Simulation summary

crystal	space group	functional	remark	result
LiMgInO3	Imm2, #44	PET-OMat-S (machine-learned potential)	-	shear modulus (VRH average) 71.94 GPa; Young's modulus E in the Hill approximation 180.5 GPa; polycrystalline Poisson's ratio ν (Hill average) 0.255; aggregate compressional wave velocity VP 6.574 km s⁻¹; isotropic aggregate VS 3.772 km s⁻¹; elastic Debye temperature θD 567.5 K
ZrAuGa	F-43m	r²SCAN	-	cell volume per atom 20.5 Å3/atom
Ag2Pd3Zn	P4/mmm, #123	SevenNet-0 (machine-learned potential)	-	cell volume per atom 16.0 Å3/atom
Mg3Sn3S2Se4	P-3m1, #164	GGA-PBEsol	without LO-TO splitting	highest-frequency Γ mode without LO–TO splitting 315 cm^-1